Crystal	Symmetry	System	Theory	Work function φ [eV]
Cu11Al (10-10) surface	P-62m	7.6 Å thick layer	HSEsol	4.38